First-principles data

1. natisite-type lithium titanium silicate, (001)-plane biaxial strain: +1.5%: PET-OMat-S (machine-learned potential) volume per atom 10.5 Å3/atom